Compound  Symmetry  Case  Method  Calculated lowest direct bandgap [eV]
CdSb2  I4122  -0.75% biaxial strain in the (110) plane  HSE06  0.681
Br6Rb2Sn  I4/m  -  r2SCAN  1.793
Mg5Se2Te3  I-4m2  +0.8% uniaxial strain along [001]  r2SCAN+SOC  2.563
Ca4As2HI  R-3m  -  r2SCAN+SOC  2.146